Simulation summary

4H-SnS₂ in P6₃mc, 2D form, 4 layers / HSEsol (remark: doubtful) / electron affinity χ: 5.2 eV [experiment: SnS2 (P-3m1): electron affinity 4.16 eV (single crystal, 300 K, slight surface contamination, possible band bending, XPS and IPES)]